Calculated properties

Q: What does GGA-PBEsol give for monoclinic SnHf2GeO8 (P2) (remark: doubtful)?
A: The hole effective mass (harmonic mean over directions) is 1.833 mₑ.

Task: estimate the GGA-PBEsol result for a two-dimensional structure of Ga2SSe (remark: doubtful).
Answer: valence band maximum below the vacuum level 6.17 eV

Task: estimate the PET-MAD-S 1.6 (machine-learned potential) result for a neutral Ag vacancy in CaAg (Cmcm) (24-atom cell, Ag-rich).
Answer: formation enthalpy 0.74 eV

Task: estimate the GGA-PBE result for a neutral Ti vacancy (VTi) (site 1 of 2) in orthorhombic HfZrTi2O8 (Cmm2) (relative to the pure elements, supercell of 24 atoms).
Answer: formation enthalpy 14.77 eV